Q: What does MACE-MPA-0 (machine-learned potential) give for Fe3 Nb1 (Pm-3m)?
A: The elastic constant C11 is 109.0 GPa, the elastic constant C12 is 151.2 GPa and the elastic constant C44 is 78.12 GPa.

Task: estimate the r2SCAN meta-GGA result for TaNb3N4 (Cm).
Answer: density of states within about 0.4 eV of the Fermi level 0.191 states/eV per atom and energy relative to the Pmm2 order -0.308 meV/atom

Task: estimate the HISS result for Ge1 Mn1 Sc1 (I4/mmm).
Answer: calculated band gap 0.0 eV

Task: estimate the GGA-PBEsol result for Ga4 In3 P3 Sb4 (R3m) (2 GPa).
Answer: volume 26 Å³/atom

Task: estimate the DFT-LDA result for C1 Ge1 Si2 (Cmm2).
Answer: calculated band gap 0.0 eV

Task: estimate the r2SCAN meta-GGA result for Mo5 Nb1 Ti2 (P4/mmm).
Answer: density 8.733 g/cm³, mean distance to the nearest neighbour 2.741 Å, lattice constant a 6.331 Å and lattice constant c 6.341 Å

Task: estimate the GGA-PBEsol result for Ni2Cu3 (Immm).
Answer: longest distance from Ni to its first shell of neighbours 2.508 Å

As measured, unstrained In1 N1 (wurtzite, P63mc) has a band gap of 0.7 eV (298 K, approximate).
Task: estimate the DFT-LDA result for In1 N1 (P42/mnm) (-1% isotropic strain within the (001) plane).
Answer: calculated band gap 0.0 eV

Q: What does GGA-PBEsol give for B2Al5As4Bi3 (R3m) (at 4 GPa)?
A: The density of states within about 0.4 eV of the Fermi level is 0.165 states/eV per atom.

Task: estimate the GGA-PBEsol result for MnFe5Al4 (P4/mmm) (remark: doubtful).
Answer: shear modulus (Hill average) 118.6 GPa, Young's modulus (Hill average) 297.1 GPa, elastic constant C11 301.3 GPa, elastic constant C12 158.2 GPa, elastic constant C13 145.6 GPa and elastic constant C33 300.3 GPa

Q: What does DFT-LDA give for Nb3 Se8 Zr1 (R-3m) (+2.4% isotropic strain within the (0001) plane)?
A: The density of states within about 0.4 eV of the Fermi level is 0.588 states/eV per atom.

Task: estimate the HSE06 hybrid DFT result for BiSbSe3 (P21/m).
Answer: calculated band gap 0.9 eV